a slab model of the tetragonal ZrO₂ (001) surface (P42/nmc, free-standing, 6 cation layers) (indices for (a, b, c) = (3.6, 3.6, 5.2) Å, 2 HCl(ads) per 26 Å² on each side) was studied in PBEsol on r²SCAN+rVV10 geometries (remark: not checked against measurements; the bare film is only metastable), where its integral adsorption energy per HCl, starting from the uncovered film (negative for exothermic uptake) equals -1.253 eV.